Computed values

| formula | symmetry | system | theory | remark | result |
|---|---|---|---|---|---|
| Mg$_8$Ag$_2$In | Imm2, No. 44 | - | hybrid DFT (HSE06) | - | D(E) averaged from about 0.4 eV below to about 0.4 eV above E$_F$ 0.281 states/eV per atom |
| TaW3S5Se3 | P3m1 | Nb substituting for W (site 1 of 3), 1 in 9 | BEEF-vdW | - | D(E) averaged from about 0.4 eV below to about 0.4 eV above E$_F$ 0.272 states/eV per atom |
| Y$_6$CSe$_3$S$_2$ | C2/m, No. 12 | - | BEEF-vdW | - | D(E) averaged from about 0.4 eV below to about 0.4 eV above E$_F$ 0.365 states/eV per atom |
| ZrCoBC | P4/nmm, No. 129 | - | SevenNet-0 (machine-learned potential) | - | polycrystalline shear modulus in the Voigt-Reuss-Hill approximation 68.18 GPa; Young's modulus (Voigt–Reuss–Hill average) 186.0 GPa; elastic stiffness c11 315.4 GPa; elastic stiffness c12 212.2 GPa; elastic stiffness c13 159.1 GPa; elastic stiffness c33 360.5 GPa |
| CrTi3C2N2 | P4mm | - | DFT-PBEsol | - | a-axis length 2.986 Å; lattice parameter c 8.399 Å |
| Cs$_2$SnHgBr$_6$ | Fm$\bar{3}$m, No. 225 | neutral point defect $\mathrm{V_{Sn}}$, periodic cell with 40 atoms | DFT (LDA) | - | largest local spin magnetic moment μ$_{spin}$ 0.000 μ_B |
| Ti$_2$Co$_2$In | P4/mbm, No. 127 | - | SevenNet-0 (machine-learned potential) | - | atomic volume 14.7 Å³/atom |
| scheelite zirconium germanate | - | point defect $\mathrm{Sc_{Ge}}$, 1/8 substitution | r²SCAN+D3(BJ) | - | total spin magnetic moment of the cell 1 μ_B; largest local spin magnetic moment μ$_{spin}$ 0.103 μ_B |
| Sb$_6$STe$_8$ | - | neutral point defect $\mathrm{V_{Te}}$ (site 2 of 3) in a sheet, periodic cell with 30 atoms | HSEsol | doubtful | electron affinity χ 4.40 eV |
| Pd5GaP | P4/mmm | Al substituting for Ga, 1 in 4 | r²SCAN+D3(BJ)+SOC | doubtful: it includes the strain energy of another functional's geometry | substitution energy E$_{sub}$ -0.62 eV |
| (100)-oriented VAlO$_3$ surface | P2$_1$/m, No. 11 | thickness t = 14.7 Å | hybrid DFT (HSE06) | not the ground state | IP 6.17 eV |
| BaCu2Al | R-3m | - | DFT (r2SCAN) | - | D(E) averaged from about 0.2 eV below to about 0.2 eV above E$_F$ 0.479 states/eV per atom; Fermi velocity averaged over the Fermi surface 6.078 10⁵ m/s |